First-principles data

Compound, Case, Functional, Remark, Lattice thermal conductivity along the a axis at room temperature [W/(m K)], b-axis lattice thermal conductivity κ_lat at room temperature [W/(m K)], "κph (⊥ ab, T = 300 K) [W/(m K)]"
beta-Ga2O3, "Ga-site Mg, defect density 1e20 cm⁻³, oct. Ga site, defect charge -1, no ph-e scattering, b < c < a setting", PBEsol (partly with r2SCAN force constants) + T-matrix and Boltzmann transport, the same calculation in r2SCAN missed its lab check on dopants that give free carriers; the defect's scattering is probably a little low, 12.3, 20.3, 16.1